Q: What does RPBE//r2SCAN+rVV10 give for the reaction Cr* + 3 F* + Al(CH3)3(g) → Cr vacancy + CrF2(CH3)(g) + AlF(CH3)2(g) at a top Cr atom (originally bonded to 5 F) on CrF₃(011̄2), fivefold site (lateral cell area of 1.27 nm²) (remark: r2SCAN+rVV10 missed its lab check on which materials etch; includes a rearrangement of the surface; its electronic state is in doubt)?
A: The overall ΔE per removed atom is 2.55 eV.

Q: What does harmonic transition-state theory on RPBE//rev-vdW-DF2 give for RhCl(PF₃)₂(a) → Rh(PF₃)₂(a) + Cl(a) on the Rh(111) surface with a preadsorbed aluminum density of 11.4 atoms/nm² (simulation cell of 1.57 nm² in the surface plane) (remark: the surface itself rearranges; the layer rearranges into a lower form than its reference; an adsorbed state may be short-lived; it may split as it lands; counts from the reactant's rearranged layer; the top may be too high, as its layer is in a higher form than the reactant's; the search may have missed a lower arrangement of the layer; may be too fast, as any rise to the separated fragments isn't counted)?
A: The lg(k_fwd/s⁻¹) at 200 °C is 12.8, the lg(k_fwd/s⁻¹) at 300 °C is 12.8 and the lg(k_fwd/s⁻¹) at 400 °C is 12.7.

Task: estimate the DFT-HSE06 result for interstitial O in amorphous In-Ga-Zn oxide (In:Ga:Zn = 5:1:3) (at a site where it rests at charge 0 as a peroxide ion, with O bonded to Zn at 1.97 Å, In at 2.35 Å, and O bonded to In at 2.11 Å, In at 2.16 Å) (remark: a learned potential made the glass; not checked against measurements, and a related check on crystals missed; the RPA puts such levels lower in energy; one site in one model).
Answer: trap depth E_c − E_t (0/2−) 0.70 eV

Q: What does B3LYP-D4/C-PCM with 12 explicit outer waters give for aqueous [Cd(C2H4NO2)2(H2O)2] (octahedral, singlet, ligand bound by 2 amine N and 2 carboxyl O; ligand, in any protonation state: glycinate)?
A: The Cd–N(ligand amine) distance (mean) is 2.300 angstrom, the average Cd–O bond distance for coordinated carboxy groups is 2.426 angstrom, the average Cd–O distance to the coordinated water molecules is 2.385 angstrom, the total number of HBs donated to the outer solvating waters is 5 and the hydrogen-bond number N_HB (donor: outer waters, acceptor: solute) is 8.

Q: What does rev-vdW-DF2 give for a Mo-site Nb next to a S-site C in an unsupported 2H-MoS₂ monolayer (remark: such values missed their lab check)?
A: The trap level E_t − E_v (+/0) is -0.16 eV, the trap depth E_c − E_t (+/0) is 1.89 eV, the absolute (+1/0) transition level (vacuum level = 0) is -6.32 eV, the trap level E_t − E_v (0/−) is 0.65 eV, the trap depth E_c − E_t (0/−) is 1.08 eV and the absolute (0/-1) transition level (vacuum level = 0) is -5.51 eV.

Task: estimate the ωB97X-D3(BJ) result for the CoCl₂···Si₂H₆ precursor complex on the gas-phase silylation pathway to Co(SiH₃)Cl + SiH₃Cl (spin multiplicity 4).
Answer: summed atomic spin populations Σρ_spin of the reactant 1 fragment 2.88

Q: What does rev-vdW-DF2 give for the C54-TiSi₂(111) surface step SiH₃N(CH₃)₂(a) → SiH₂N(CH₃)₂(a) + H(a) (Si-terminated, 4.4 CH₃CH(CH₃)O/nm² preadsorbed) (simulation cell of 1.36 nm² in the surface plane) (remark: this method missed its lab check on clean surfaces' barriers; the layer has a lower arrangement that the search missed; the surface itself rearranges; counts from the reactant's rearranged layer; the top may be too high, as its layer is in a higher form than the reactant's; the search may have missed a lower arrangement of the layer)?
A: The E_TS − E(gas-phase reactant) is 1.38 eV.

Q: What does rev-vdW-DF2 give for SiCl₄ on the Si-terminated (101̄2) surface of NbSi₂ precovered with 16.3 F/nm² (simulation cell of 1.53 nm² in the surface plane) (remark: the surface itself rearranges; the layer rearranges into a lower form than its reference; the layer has a lower arrangement that the search missed; may include a further rebuilding of the surface)?
A: The longest chlorine-silicon bond length in the adsorbate is 2.04 angstrom.

Q: What does DFT-r2SCAN give for a Ga atom (bonded to 5 O; to 4 O without the defect; 2.48 Å from the defect) at interstitial H (charge -1; as a hydroxyl; nearest metals Zn at 2.4 Å, Ga at 2.5 Å, Ga at 2.5 Å, Ga at 2.6 Å and Zn at 3.3 Å) in amorphous oxide with a metal composition of In:Ga:Zn = 2:1:3 (remark: such values missed their lab check; a learned potential made the glass; metals trap two of the electrons, and in HSE06 such forms are almost never as stable as charge +1; includes a lasting rearrangement of the glass)?
A: The ⁷¹Ga C_Q is -15.3 MHz and the EFG tensor asymmetry is 0.80.

Task: estimate the PBEsol on HSE06 geometries result for an interstitial hydrogen atom next to nitrogen replacing phosphorus in zinc-blende InP (space group F4̄3m) (charge 0, spin 1/2, about C3v symmetry, nucleus: P with 4 In at 2.56 to 2.59 Å, 4.92 Å from the atom with the most spin, mean of 6 alike).
Answer: N↑ − N↓ in the atom's Voronoi cell 0.008 electrons

Task: estimate the r2SCAN on r2SCAN+rVV10 geometries result for Sc replacing Ga at the 180° (112̄0) DW in wurtzite-phase GaN (armchair-type inversion boundary, defect charge 0, wall area per defect 114 Å²) (remark: not checked against measurements).
Answer: binding energy of the defect to the domain wall, positive for attraction 0.112 eV and absolute difference in defect energy between the two domains 0.000 eV

Task: estimate the DFT-r2SCAN result for Li on W's site in W (space group Pm-3n) (the lowest of the inequivalent sites) (remark: not checked against measurements).
Answer: heat of solution of Li from bulk lithium 2.10 eV

Q: What does PBE0-D3(BJ)//ωB97X-D3(BJ) give for the gas-phase protolysis SiH3N(CH3)2 + (CH3)3CNH2 → SiH2(N(CH3)2)(NHC(CH3)3) + H2 (remark: the same calculation in ωB97M-V missed its lab check on activation energies)?
A: The H(TS) − H(separated reactants) at 298 K on the singlet (S = 0) surface is 119.3 kJ mol⁻¹.

Q: What does DFT-r2SCAN give for the Ge-Ge + H complex at a regular bond near the nitrided GeO₂/Ge(001) interface (d_int = 1.1 Å (in Ge, from interface #2)) (remark: one site in one model; the passivant doesn't stay bonded at the defect; the defect moves or rebonds away from this site; its depth differs with its charge; the same calculation in HSE06 missed its lab check)?
A: The E(+1/-1) − E_V, with E_V of Ge is 0.25 eV.

Task: estimate the rev-vdW-DF2 result for the PF₃ adsorbate on the RhAl(110) slab with mixed Al–Rh termination and a pre-existing adlayer of 4.0 Al(CH₃) units per nm² (simulation cell of 1.01 nm² in the surface plane).
Answer: net atoms-in-molecules (AIM) charge of the adsorbate -0.14 e, adsorbate-induced work function change 0.14 eV and highest unscaled harmonic adsorbate frequency ω_max 788 cm⁻¹

Q: What does RPBE//r2SCAN+rVV10 give for the reaction Ti(NMe2)4 → Ti(NMe2)3* + NMe2* (dissociative adsorption) on bare Re(0001) (1.05 nm² cell) (remark: not checked against measurements)?
A: The adsorption energy of the reactant before it reacts (negative values mean binding) is 0.42 eV, the energy change on going from the separated reactants to the product is 0.92 eV and the ΔE_rxn from the separated reactants to the product, at the most favourable site found is 0.28 eV.